a collision-limit estimate on r2SCAN-D4//PBE0-D3(BJ) run on gas-phase reaction Ni(CO)3(PF3) → Ni(CO)2(PF3) + CO (remark: not checked against measurements) finished: log10 of the upper limit to the high-pressure-limit rate constant (s⁻¹) at 200 °C = 1.6
r2SCAN with half a core hole run on amorphous ternary oxide containing indium and gallium in a mole ratio of 1 to 2, O atom (of a hydroxyl; neighbours Ga at 1.97 Å (which has 4 O), In at 2.21 Å (6 O), In at 2.42 Å (6 O); H at 0.995 Å; 1.0 Å from the defect) at interstitial H (charge +1; as a hydroxyl; nearest metals Ga at 2.3 Å, In at 2.6 Å, In at 2.6 Å, Ga at 2.7 Å and Ga at 2.7 Å), spectral broadening 1 eV, measured ZnO peak used as the energy calibration standard (remark: not checked against measurements; a learned potential made the glass) finished: O K-edge XAS peak cross-section (1st of 2 peaks) = 0.74 Mb, O K-edge absorption cross section at the 2nd of 2 peaks = 1.84 Mb
r2SCAN run on GaP (F-43m) with Si on 3.12% of the P sites (7.7×10²⁰ cm⁻³), periodic array of neutral dopants, at the undoped r2SCAN lattice, no spin-orbit coupling (remark: not checked against measurements) finished: EV − EF = 0.196 eV, distance of the Fermi level below the bottom of the conduction band = 1.926 eV
r2SCAN run on Al vacancy near the interface of Al0.5Ga0.5N strained in-plane to the GaN(0001) lattice, in Al0.5Ga0.5N, 1.0 Å from interface 2 (GaN (000-1), N face, against Al0.5Ga0.5N), 4 N neighbours (remark: one site in one model; shallow levels aren't counted; the defect moves or rebonds away from this site) finished: energetically favoured charge state with EF at the top of the GaN valence band = 3 e, q (EF at GaN CBM) = -3 e
rev-vdW-DF2 run on HCl on NbSi2(10-12) with Si termination and an Cl precoverage of 9.1 per nm², surface cell area 1.53 nm² (remark: this method missed its lab check on clean surfaces; the surface itself rearranges; the layer rearranges into a lower form than its reference; the search may have missed a lower arrangement of the layer; may include a further rebuilding of the surface) finished: ΔE_ads (negative for stable adsorption) = -0.16 eV, ΔΔE_ads vs. clean surface (positive = weaker binding) = 0.07 eV
RPBE//r2SCAN+rVV10 run on fluorinated monoclinic HfO2(-111), with 18.3 F per nm², reaction Hf(CF3COO)2* + F* + CF3COOH(g) → Hf(CF3COO)3* + HF(g) at a top Hf atom (originally bonded to 6 F; already out on the surface, 6.3 Å from its lattice site), in a rebuilt form of the surface, 1.31 nm² cell (remark: not checked against measurements; includes a rearrangement of the surface; the surface has many rebuilt forms, and lower ones may exist; the surface is metastable, as it has a lower form) finished: ligand-uptake reaction energy = 0.57 eV
r2SCAN run on cubic Y2O3 [Ia-3], Sc on Y's site, in its lowest form at each charge (remark: the supercell may bias an open shell's anisotropy; not checked against measurements) finished: lowest of the three principal elastic dipole components, charge -1, Fermi level pinned to the VBM (positive = lattice dilation) = -6.4 eV, intermediate principal component of the defect elastic dipole in charge state -1, Fermi energy at the valence-band maximum, positive for a defect that expands the host = -4.3 eV, most positive principal value of the elastic dipole tensor for charge state -1, Fermi level pinned at the VBM (positive for an expansive defect) = -2.2 eV
r2SCAN molecular dynamics run on (100) face of TiN with no adsorbed species, one impact of a neutral 15 eV Ar atom, perpendicular incidence, nominal impact point 0.1 Å from the midpoint of the top layer's widest interatomic gap, incidence axis 1.40 and 1.58 Å from N atoms in that layer, Ts = 0 K, depth zero at the host's topmost atom and increasing into the bulk (remark: one trajectory, not a mean) finished: rise in potential energy 186.8 fs into the simulation = 4.83 eV